Q: What does GGA-PBEsol give for Ge$_{6}$TeSe$_{3}$S$_{2}$ [No. 1]?
A: The energy of mixing from Ge6TeSe5 and Ge6TeS5 in the Cm structure is 2.474 meV/atom.